Calculated properties

the reaction Ir(MeCp)(chd)* + O* → Ir(cyclo[CH2CHCHCHCHCH])(MeCp)* + OH* on Ir(100), chd: 1,3-cyclohexadiene; rev-vdW-DF2 (remark: this method missed its lab check; an adsorbate's ring lies on the surface, and has nearly left its metal; DFT didn't follow the whole path); activation energy E_a (reference: reactants adsorbed separately): 0.64 eV
Hf1 Si2 (Cmcm), free-standing (001) nanofilm (thickness 0.55 nm), 3-layer slab at 300 K, current in the [1-10] direction; r²SCAN (remark: not checked against measurements); ballistic conductance per unit width for a Fermi level shift of -0.2 eV: 3.79 G₀/nm; ballistic conductance per unit width for a Fermi level shift of -0.1 eV: 3.73 G₀/nm; ballistic conductance per unit width for a Fermi level shift of +0.1 eV: 4.24 G₀/nm; ballistic conductance per unit width for a Fermi level shift of +0.2 eV: 3.82 G₀/nm
bare (001) surface of monoclinic HfO2, surface Hf atom (bonded to 5 O and H, and to 2 C of the adsorbate; 0.8 Å below the adsorbate-free surface's top heavy atom) beside intact adsorbed ZnEt2, surface coverage 0.95 nm⁻²; PBEsol ΔSCF on r²SCAN+rVV10 geometries (remark: its lab check passed, but had no case like this; the surface is metastable, as it has a lower form; less sure for a transition metal in a compound); E_B(Hf 4f7/2) − E_B(substrate Hf 4f7/2): 0.11 eV
antipolar orthorhombic (Pbca) ZrO2 with Gd on 12.5% of the cation sites and compensating vacancies on 3.12% of the O sites, clamped to the polar phase's (111) plane at -2% biaxial strain, in its own lowest orientation, one quasi-random Zr28Gd4O62 cell; GGA-PBEsol (remark: not checked against measurements); minimum pseudocubic lattice parameter: 5.085 Å; middle pseudocubic lattice parameter: 5.118 Å; longest edge of the pseudocubic cell: 5.198 Å